Calculated properties

| crystal | space group | theory | result |
|---|---|---|---|
| ScHfNi | P4/nmm | HSE06 | ΔE_f -0.29 eV per atom |
| AgAsN2 | I-42d | HSE06 | second-order elastic constant C44 73.67 GPa; highest zone-center phonon frequency of the computed cell 908.7 cm⁻¹; ν_VRH 0.328; isotropic aggregate V_P 5.696 km s⁻¹; shear sound speed (polycrystalline) 2.882 km s⁻¹; θ_D^el 411.7 K |